Simulation summary

Compound & Symmetry & Case & Theory & Remark & Isotropic ²⁹Si hyperfine coupling a [MHz] & Axial ²⁹Si hyperfine coupling b (A∥ = a + 2b) [MHz] \\
\hline
4H-SiC & P63mc & Be on Si's site next to Ti on Si's site, 4H polytype, charge -1, spin 1/2, on the hexagonal site of Si and the quasi-cubic site of Si, about C1 symmetry, nucleus: Si with 4 C at 1.86 to 1.90 Å, 1.86 Å from the atom with the most spin, the 3rd highest in isotropic coupling's size of 3 such & DFT-HSE06 & the isotropic part lacks core polarization & 24.4 & 0.66 \\